PET-MAD-S 1.6 (machine-learned potential) predicts that Cs2K2Zn4SbP3 in Cm, No. 8 has a bulk modulus of 36 GPa.
HISS predicts that K2SnBr4(001) in C2/m, No. 12 (15.7 Å film) has an ionization energy of 6.06 eV.
r2SCAN+rVV10 predicts that a substitutional germanium impurity at the silicon site in wurtzite-stannite MgCu2SiS4 (1 in 4) has a substitution energy of 1.00 eV.
DFT-LDA gives CaMgAsO4F in C2/c a calculated widest gap near the Fermi level of 4.254 eV and a calculated gap between filled and empty levels of 4.254 eV.
In the lab, undoped BeTe (zinc blende, F-43m) shows a band gap of 2.8 eV (300 K, indirect, optical reflection). r2SCAN+D3(BJ) gives a substitutional selenium impurity at the tellurium site in BeTe in R-3m, No. 166 (1 in 26) a calculated widest gap near the Fermi level of 2.239 eV and a calculated gap between filled and empty levels of 2.239 eV.
GGA-PBEsol predicts that Ga substituting for Al in Ta2MoAlN2 in P4/nmm (1 in 8) has a density of states within about 0.4 eV of the Fermi level of 0.314 states/eV per atom.
HSE gives a (110) film of Ba4Mg5Y (about 12 Å thick (on the ordered crystal's own axes), with Ca for the outermost Ba) a density of states within about 0.2 eV of the Fermi level of 0.828 states/eV per atom.
PET-OMat-S+D3(BJ) (machine-learned potential) gives a 2D slab of Ga2SeS in Pmn21, No. 31 (2 layers) a cleavage energy of 0.28 J/m2.